DFT results

PBE0-D3(BJ)//ωB97X-D3(BJ) predicts that the gas-phase dissociation GaCl3(NCMe) → GaCl3 + MeCN (NCMe: acetonitrile) (remark: not checked against measurements) has a 0 K bond dissociation energy of 0.91 eV.

DFT-r2SCAN predicts that a vacancy of O next to a vacancy of O in InGaZnO4 [P2/m] (with its cations ordered, on the O site with 2 Ga + 2 Zn neighbours at a mean 1.99 Å and the O site with 2 Ga + 2 Zn neighbours at a mean 1.99 Å, net spin 1 μB at charge +1 and 0 μB at charge 0, in a metastable form at charge +1) (remark: one charge is never the lowest (negative U); such barriers missed their lab check, and real ones can be far lower) has an electron capture barrier E$_{b}$ (classical, CCD, initial charge state q = +1) of 0.06 eV, a Marcus barrier for electron capture in charge state +1 of 0.05 eV, a classical hole capture barrier at charge 0 from the configuration coordinate diagram of 0.04 eV and a ΔE$_{b}$ for h⁺ capture (Marcus), initial charge state 0 of 0.03 eV.

RPBE on r2SCAN+rVV10 geometries gives one niobium atom on free-standing monolayer 1H-MoS$_{2}$ with a vacancy of one molybdenum and three of its sulfur neighbours (cut from the upper face) (remark: not checked against measurements; leaving the opening costs more) a penetration barrier through the sheet from the most stable site of 1.92 eV.

r2SCAN+rVV10 gives a Cl atom (bonded to 3 Cu of the surface) of the adsorbed product of the step MoO2Cl2 → MoO2Cl* + Cl* on bare Cu(111) (coverage 1.14 per nm²) (remark: the product may have lower forms) a length of the shortest bond from chlorine to surface copper of 2.35 angstrom, a Cl-Cu bond length to surface (max) of 2.36 angstrom and a height above the topmost non-hydrogen atom of the adsorbate-free surface of 1.9 angstrom.

DFT-r2SCAN gives interstitial H in amorphous In-Ga-Zn oxide (In:Ga:Zn = 2:3:1) (charge +1, as a hydroxyl whose O is bonded to Ga at 1.96 Å, Ga at 2.09 Å, In at 2.19 Å, with the next O 1.7 Å from H) (remark: a learned potential made the glass; this method's wavenumbers just missed their lab check) a harmonic O–H stretch wavenumber of 3214 1/cm, an interatomic distance of the O–H bond of 0.989 angstrom and a Q$_{B}$(H) of 0.64 e.

scalar-relativistic MP2 predicts that an isolated system of one neutral beryllium atom and one neutral nitrogen atom (lowest potential curve found, separated-atom asymptote set to zero) (remark: not checked against measurements) has an interatomic potential at 0.6 Å of 54.61 eV, an interatomic potential at 0.7 Å of 35.50 eV, an interatomic potential at 0.8 Å of 21.30 eV, an interatomic potential at 0.9 Å of 11.28 eV, an interatomic potential at 1 Å of 5.248 eV and an interatomic potential at 1.1 Å of 1.845 eV.

r2SCAN on HSE06 geometries predicts that an interstitial hydrogen atom neighboring a boron-for-silicon substitution in α-quartz SiO$_{2}$ [No. 154] (charge -1, spin 1/2, about C1 symmetry, nucleus: O with 1 B at 1.47 Å and 1 Si at 1.58 Å, 2.35 Å from the atom with the most spin) (remark: this charge is never the stable one; in a test radical the isotropic part was over 25% off the all-electron value) has a ¹⁷O Fermi contact term of -7.89 MHz and an A$_{dip}$(¹⁷O) (A∥ = A$_{iso}$ + 2A_dip) of -6.94 MHz.

r2SCAN on HSE06 geometries gives molybdenum at a substitutional site in Si (charge 0, spin 1, about Td symmetry, nucleus: Si with 3 Si at 2.35 Å and 1 Mo at 2.45 Å, 2.45 Å from the atom with the most spin, mean of 4 alike) (remark: the isotropic part lacks core polarization) a ²⁹Si isotropic hf coupling (A$_{xx}$ + A$_{yy}$ + A$_{zz}$)/3 of 31.1 MHz and a ²⁹Si dipolar hyperfine coupling T (A∥ = a$_{iso}$ + 2T) of 1.22 MHz.

LC-ωPBE-D3(BJ)/SMD//B3LYP-D4 gives the aqueous cleavage of the Si-N bond of Si(NH2)2F-N(SiH3)2 (a cluster model of silicon nitride) by OH⁻ (3 further explicit waters, etchant at 1 mol/L, associative path) (remark: this method missed its lab check; probably overstates the barrier, as another protonated group would leave first; ωB97M-V's Si-N barriers are far below those from measured etch rates) a ΔG‡ at 25 °C (maximum rise in G from the reactants or any prior on- or off-path minimum) of 59.3 kJ/mol and a log10 k (Eyring, per bond, k in s⁻¹, 25 °C, 1 M etchant) of 2.4.

r2SCAN with HSE06 band edges predicts that an iron-for-silicon substitution in zinc-blende GeSi [No. 216] (remark: a further charge may be stable; a charge may not be stable; this method missed its lab check) has a minimum stable charge state of -2 e.

DFT-HSE06 gives an interstitial fluorine atom neighboring an interstitial fluorine atom in GaN (charge -1, spin 1/2, about Cs symmetry, nucleus: F with 1 Ga at 1.92 Å, part of the defect, 2.28 Å from the atom with the most spin, mean of 2 alike) a net unpaired spin inside the atomic Voronoi polyhedron of 0.035 electrons, a spin-up minus spin-down s occupation in the atom's PAW sphere of 0.002 electrons and a p-orbital spin population in the atom's PAW sphere of 0.029 electrons.

PBE0-D3(BJ)/SMD//B3LYP-D4 gives peracetic acid oxidation of the Ge–Ge bond of the Ge model cluster GeH$_{2}$F–GeH$_{3}$ in water (stepwise oxidative pathway, 1 M etchant, 3 added explicit waters) (remark: this method missed its lab check; ωB97M-V's barriers for Ge and SiGe are far above those from measured etch rates) an effective activation Gibbs energy at 25 °C (maximum rise above the lowest preceding minimum, reactants included) of 106.9 kJ/mol and a log10 k (Eyring, per bond, k in s⁻¹, 25 °C, 1 M etchant) of -5.9.

a collision-limit estimate on r2SCAN-D4//PBE0-D3(BJ) predicts that the gas-phase reaction Ir(nacnac)3 → Ir(nacnac)2 + nacnac (nacnac: N,N'-dimethyl-2,4-pentanediiminato) (remark: not checked against measurements) has a log10 k$_{∞}$ (s⁻¹), upper bound, 200 °C of -12.2, a log10 k$_{∞}$ (s⁻¹), upper bound, 300 °C of -6.0 and a log10 k$_{∞}$ (s⁻¹), upper bound, 400 °C of -1.6.

r2SCAN-D4//PBE0-D3(BJ) gives the gas-phase reaction PCl2(OMe) → PCl2 + OMe (remark: not checked against measurements) a bond dissociation energy at 298 K (as an enthalpy) of 335.9 kJ/mol.

r2SCAN+rVV10//rev-vdW-DF2 predicts that the reaction Al(CH3)3Cl* + TiCpCl2* → Ti(CH3)CpCl2* + Al(CH3)2Cl* on Al-terminated γ-TiAl(110) (remark: this method puts whole depositions too far uphill; the energy of spin polarization is rev-vdW-DF2's; the slab's lower magnetic state isn't used) has a ΔE$_{rxn}$ (species adsorbed separately) of -0.01 eV.

ωB97M-V//ωB97X-D3(BJ) gives gaseous RuMe (name: methylruthenium) (remark: not checked against measurements; spin-contaminated) an electron affinity (vertical) of 0.68 eV, an adiabatic electron affinity of 0.70 eV and a vertical electron detachment energy of the anion of 0.68 eV.

LDA on PBEsol geometries gives random substitution of molybdenum by silicon in Mo$_{5}$Si$_{3}$ [No. 140] (c = 6.2/100 per lattice site, or 10% relative to Mo sites only) a N(E$_{F}$) of 0.60 states/(eV atom).

ωB97M-V//ωB97X-D3(BJ) gives the gas-phase dissociative ionization e⁻ + Ti(NH2)3(NMe2) → Ti(NH2)3 + NMe2⁺ + 2 e⁻ (remark: not checked against measurements; a ground state's spin is unsure; the ion is taken intact, though it has a lower isomer) a thermodynamic energy threshold E$_{thr}$ at 0 K of 11.86 eV.

LC-ωPBE-D3(BJ)/SMD//B3LYP-D4 with no outer waters predicts that the substitution of H$_{2}$PO$_{4}$⁻ for H$_{2}$O in aqueous [Ce(H$_{2}$O)$_{8}$]³⁺ to form [Ce(H$_{2}$PO$_{4}$)(H$_{2}$O)$_{7}$]²⁺ (ligand, in any protonation state: phosphate) (remark: the same calculation in ωB97M-V/SMD missed its lab check; the method's mean absolute error on like measurements is 8.8 log units) has a base-10 logarithm of the binding constant K at 25 °C of 5.1.

PBEsol on r2SCAN geometries predicts that substitutional Ti solute on the Os site at the (0001) deformation fault (I2) in Os [No. 194] (remark: not checked against measurements) has a segregation energy at the site closest to the fault plane (negative = bound) of -0.270 eV.

r2SCAN+rVV10 gives the (10$\bar{1}$0) 180° domain wall in wurtzite InN (zigzag IDB*, +4% biaxial strain in the c-plane) (remark: this method missed its lab check; one structure has almost no gap) a dilatation normal to the domain wall of 6 pm.

HSE06 (partly with r2SCAN force constants) + T-matrix and Boltzmann transport predicts that an erbium-for-gallium substitution in GaAs (neutral, defect concentration 1 × 10²⁰ cm⁻³) (remark: the same calculation in r2SCAN missed its lab check; from a small supercell, whose images affect the defect strongly) has a κ$_{lat}$(200 K) of 28.8 W/(m·K), a κ$_{lat}$(400 K) of 17.1 W/(m·K) and a κ$_{lat}$(600 K) of 12.2 W/(m·K).

ωB97M-V//PBE0-D3(BJ) predicts that the gas-phase reaction GeMe4 + H2S → GeMe3(SH) + CH4 (remark: not checked against measurements; the barrier from the reactants' complex may be much higher) has a one-step barrier height in enthalpy at 298 K with respect to the free reactants of 204.3 kJ/mol, a Gibbs free energy of activation at 298 K and 1 bar (one step, relative to separated reactants) of 244 kJ/mol, a Gibbs free energy of activation at 500 K and 1 bar (one step, relative to separated reactants) of 271 kJ/mol and a Gibbs free energy of activation at 700 K and 1 bar (one step, relative to separated reactants) of 297 kJ/mol.

ωB97M-V/SMD//B3LYP-D4 with 12 explicit outer waters and a learned potential's vibrations gives the aqueous conversion of [Hg(C3H4N2)(OH)(H2O)2]⁺ (seesaw, singlet, ligand bound by 1 ring N, protonated at ring N) to [Hg(C3H4N2)(OH)(H2O)]⁺ (T-shaped, singlet, ligand bound by 1 ring N, protonated at ring N) (balanced by liquid water; ligand, in any protonation state: pyrazole) (remark: not checked against measurements; unsure by about 10 kJ/mol; a structure keeps a stray imaginary mode) a standard Gibbs energy change at 25 °C of 9.0 kJ/mol.

ωB97X-D3(BJ) gives the TaCl5·(CH3)2NNH2 adduct preceding gas-phase protolysis to Ta(CH3N(CH3)NH)Cl4 and HCl (singlet) a Ta-Cl bond length (bond that breaks during the reaction) of 2.33 angstrom, a Mayer bond order of the Ta–Cl bond broken in the reaction of 1.11, a H-N bond length (bond that breaks during the reaction) of 1.02 angstrom, a Mayer bond order of the H–N bond broken in the reaction of 0.95, a Ta–N separation for the bond created by the reaction of 2.35 angstrom and a Ta-N Mayer bond order (bond formed by the reaction) of 0.43.

ωB97M-V/SMD//B3LYP-D4 with no outer waters and a literature proton hydration energy gives the aqueous half-reaction [IrCl5(H2O)]⁻ + e⁻ ⇌ [IrCl5(H2O)]²⁻ (remark: this method missed its lab check; the method's mean absolute error on like measurements is 0.49 V) an E°_red (vs. SHE) of 1.29 V.

ωB97M-V//ωB97X-D3(BJ) gives the gas-phase dissociation WF3Cl2⁻ → WF2Cl2 + F⁻ (remark: not checked against measurements) a ΔE of dissociation at 0 K of 4.51 eV.

B2GP-PLYP-D3(BJ)//ωB97X-D3(BJ) gives gaseous Mo(O2CH)2⁻ (sextet, rearranged, anion of: bis(formato)molybdenum) (remark: a ground state's spin is unsure) an E$_{elec}$(S = 3/2) − E$_{elec}$(S = 5/2) of 0.33 eV.

B2GP-PLYP-D3(BJ)//ωB97X-D3(BJ) predicts that the gas-phase dissociation GeH3(NH2) → GeH2(NH2) + H (remark: not checked against measurements) has a 0 K bond dissociation energy of 3.37 eV.

RPBE//rev-vdW-DF2 predicts that the reaction MoF* + H* → Mo* + HF* on Mo/N-terminated β-Mo2N(001) (remark: the saddle is only one stage's, and another may be higher; DFT didn't follow the whole path) has an activation energy E$_{a}$ (reference: reactants adsorbed separately) of 2.21 eV.

RPBE//rev-vdW-DF2 gives Mo(CO)6(ads) → Mo(CO)5(ads) + CO(ads) on Mo3Si(110) with Si termination an energy of the activated complex relative to the reactant in the gas phase of 2.02 eV.

r2SCAN+rVV10 on rescaled r2SCAN geometries predicts that vacancy-trapped carbon in V [No. 229] (C 6-fold coordinated to V, vacancy creation included, relative to C in diamond) (remark: not checked against measurements; run without spin, though r2SCAN would give the crystal moments) has a solution energy without ZPE correction of 1.08 eV.